{"formula": "YSc2Cu", "case": "slab model of the (110) surface, ≈8-Å-thick layer with the outermost Sc substituted by Hf, indices in the ordered crystal's lattice basis", "xc": "PBEsol", "density of states within about 0.2 eV of the Fermi energy [states/eV per atom]": 1.351, "DOS spin polarization near EF [%]": -4.06, "maximum local spin moment [μB]": 0.127}
{"formula": "Nb2CN", "sg": "P6_3/mmc", "case": "(11-20) facet, slab thickness = 4.7 Å", "xc": "PBEsol", "density of states within about 0.2 eV of the Fermi energy [states/eV per atom]": 0.568}
{"formula": "Hf2Cu2Ga", "sg": "P4/mbm", "xc": "HSE06", "density of states within about 0.2 eV of the Fermi energy [states/eV per atom]": 0.402}
{"formula": "TiRuCoGe", "sg": "F-43m", "case": "(110) facet, slab thickness = 8.4 Å", "xc": "r2SCAN", "remark": "doubtful", "density of states within about 0.2 eV of the Fermi energy [states/eV per atom]": 0.327, "DOS spin polarization near EF [%]": 37.13, "maximum local spin moment [μB]": 1.019}
{"formula": "BaIn3Bi2", "sg": "C2/m", "case": "(110) facet, slab thickness = 10.6 Å", "xc": "HSE06", "density of states within about 0.2 eV of the Fermi energy [states/eV per atom]": 0.326}
{"formula": "Au3In3Sn", "sg": "R-3", "case": "(10-11) facet, slab thickness = 13.1 Å", "xc": "r2SCAN", "remark": "doubtful", "density of states within about 0.2 eV of the Fermi energy [states/eV per atom]": 0.371}
{"formula": "Mg2ZrRh", "sg": "I4/mmm", "case": "(100) facet, slab thickness = 10.7 Å", "xc": "HSE06", "density of states within about 0.2 eV of the Fermi energy [states/eV per atom]": 0.572}
{"formula": "V3Mo", "sg": "Cmcm", "case": "(001) facet, slab thickness = 6.4 Å", "xc": "vdW-DF3-opt2", "density of states within about 0.2 eV of the Fermi energy [states/eV per atom]": 1.288}
{"formula": "LaNbPO", "sg": "P4/nmm", "case": "(100) facet, slab thickness = 6.0 Å", "xc": "HISS", "density of states within about 0.2 eV of the Fermi energy [states/eV per atom]": 0.421}
{"formula": "Pd2PtGe2", "sg": "Cmc2_1", "xc": "rev-vdW-DF2", "density of states within about 0.2 eV of the Fermi energy [states/eV per atom]": 0.354}
{"formula": "IrAg2Zn8", "sg": "Immm", "case": "(010) facet, slab thickness = 10.1 Å", "xc": "PBEsol", "remark": "doubtful", "density of states within about 0.2 eV of the Fermi energy [states/eV per atom]": 0.299}
{"formula": "TaCoAl2", "sg": "P4/mmm", "xc": "PBEsol", "density of states within about 0.2 eV of the Fermi energy [states/eV per atom]": 0.468, "mean Fermi speed [10⁵ m/s]": 3.233, "arithmetic mean of the Voigt and Reuss shear moduli [GPa]": 99.45, "isotropic Young's modulus in the Voigt–Reuss–Hill (VRH) scheme [GPa]": 251.5, "C11 [GPa]": 325.5, "C12 [GPa]": 93.66}
{"formula": "Sc4TiIn5", "sg": "P4/mmm", "xc": "r2SCAN", "remark": "doubtful", "density of states within about 0.2 eV of the Fermi energy [states/eV per atom]": 0.558, "DOS spin polarization near EF [%]": 27.19}
{"formula": "MnAu4Ag", "sg": "P4/mmm", "xc": "BEEF-vdW", "remark": "not the ground state", "density of states within about 0.2 eV of the Fermi energy [states/eV per atom]": 0.367, "DOS spin polarization near EF [%]": -23.23, "maximum local spin moment [μB]": 4.034}
{"formula": "InSnSb", "sg": "P3m1", "case": "(11-20) facet, slab thickness = 4.3 Å", "xc": "r2SCAN", "density of states within about 0.2 eV of the Fermi energy [states/eV per atom]": 0.198}
{"formula": "W2PtPd3", "case": "slab model of the (110) surface, ca. 9 Å thick, in the ordered crystal's own setting", "xc": "r2SCAN", "density of states within about 0.2 eV of the Fermi energy [states/eV per atom]": 0.537}
{"formula": "CrRu2", "sg": "P6_3/mmc", "case": "(10-10) facet, slab thickness = 14.2 Å", "xc": "r2SCAN", "remark": "doubtful: the run may have ended in a false, metastable or unconverged electronic or spin state", "density of states within about 0.2 eV of the Fermi energy [states/eV per atom]": 0.870, "DOS spin polarization near EF [%]": 9.82, "maximum local spin moment [μB]": 1.387}
{"formula": "CrCo5", "case": "slab model of the (100) surface, approximately 7 Å thick, {110} in cubic notation", "xc": "PBEsol", "remark": "doubtful", "density of states within about 0.2 eV of the Fermi energy [states/eV per atom]": 1.345, "DOS spin polarization near EF [%]": -46.81, "maximum local spin moment [μB]": 1.447}
{"formula": "Ag4CuIn", "sg": "P3m1", "case": "(11-20) facet, slab thickness = 5.9 Å", "xc": "HSE12", "remark": "doubtful", "density of states within about 0.2 eV of the Fermi energy [states/eV per atom]": 0.289}
{"formula": "CoCu3", "sg": "P-6m2", "case": "(11-20) facet, slab thickness = 6.2 Å", "xc": "PBEsol", "density of states within about 0.2 eV of the Fermi energy [states/eV per atom]": 0.736, "DOS spin polarization near EF [%]": -51.81, "maximum local spin moment [μB]": 1.816}
{"formula": "Co3PtNi3", "sg": "P6_3/m", "case": "(0001) facet, slab thickness = 4.1 Å", "xc": "r2SCAN", "density of states within about 0.2 eV of the Fermi energy [states/eV per atom]": 1.002, "DOS spin polarization near EF [%]": -73.69, "maximum local spin moment [μB]": 2.133}
{"formula": "IrCo8", "sg": "I4/mmm", "case": "(001) facet, slab thickness = 3.5 Å", "xc": "HSE06", "remark": "doubtful: the cells may be in different spin or electronic states, so their differences needn't come from the stated change", "density of states within about 0.2 eV of the Fermi energy [states/eV per atom]": 0.178, "DOS spin polarization near EF [%]": -20.67, "maximum local spin moment [μB]": 2.236}
{"formula": "PtPd4Cu4", "sg": "I4/mmm", "case": "(001) facet, slab thickness = 5.6 Å", "xc": "r2SCAN+rVV10", "density of states within about 0.2 eV of the Fermi energy [states/eV per atom]": 0.765}
{"formula": "SrNiGeN", "sg": "P4/nmm", "case": "(100) facet, slab thickness = 3.8 Å", "xc": "r2SCAN", "remark": "doubtful", "density of states within about 0.2 eV of the Fermi energy [states/eV per atom]": 0.342}
{"formula": "HfPtPd2", "sg": "Cmcm", "case": "(001) facet, slab thickness = 6.9 Å", "xc": "PBEsol", "density of states within about 0.2 eV of the Fermi energy [states/eV per atom]": 0.509}
{"formula": "CaIrB", "sg": "C2/m", "case": "(100) facet, slab thickness = 7.0 Å", "xc": "PBEsol", "density of states within about 0.2 eV of the Fermi energy [states/eV per atom]": 0.637}
{"formula": "V2CS", "sg": "R-3m", "case": "(11-20) facet, slab thickness = 9.1 Å", "xc": "LDA", "density of states within about 0.2 eV of the Fermi energy [states/eV per atom]": 0.862}
{"formula": "Hf2Zn", "sg": "I4/mmm", "case": "(100) facet, slab thickness = 8.0 Å", "xc": "PBEsol", "density of states within about 0.2 eV of the Fermi energy [states/eV per atom]": 1.114}
{"formula": "CrAl12", "case": "(001) film, about 8 Å thick", "xc": "rMS-RPBEl", "remark": "doubtful", "density of states within about 0.2 eV of the Fermi energy [states/eV per atom]": 0.384}
{"formula": "Ti8Nb", "sg": "I4/mmm", "xc": "PBEsol", "density of states within about 0.2 eV of the Fermi energy [states/eV per atom]": 1.603}
{"formula": "TiAg", "case": "slab model of the (101) surface, thickness ≈ 14 Å, Au substituted for the outermost Ag", "xc": "PBEsol", "density of states within about 0.2 eV of the Fermi energy [states/eV per atom]": 0.757}
{"formula": "MnPd4Al5", "sg": "P4/mmm", "case": "(110) surface, 8.5 Å film", "xc": "PBEsol", "density of states within about 0.2 eV of the Fermi energy [states/eV per atom]": 0.466, "DOS spin polarization near EF [%]": -15.91, "maximum local spin moment [μB]": 2.999}